{"formula": "Sr2Ta2O7 (strontium pyrotantalate)", "sg": "Cmc21", "xc": "HSE06", "electronic permittivity": 3.90, "refractive index": 1.97, "birefringence": 0.071, "reflectance below the gap": 0.107, "electronic polarisability [Å³ per formula unit]": 18.1}
{"formula": "Zn2AuGaTe4", "sg": "I-42m", "xc": "r2SCAN+rVV10", "mean phonon frequency (Zn) [cm-1]": 137, "mean phonon frequency (Au) [cm-1]": 57, "mean phonon frequency (Ga) [cm-1]": 164, "mean phonon frequency (Te) [cm-1]": 119}
{"formula": "ZrNb3C4", "sg": "R-3m", "xc": "r2SCAN", "highest phonon energy [meV]": 83}
{"formula": "Ba2ZnS3", "sg": "Pnma", "xc": "r2SCAN and r2SCAN+rVV10", "highest polar longitudinal frequency [cm-1]": 328}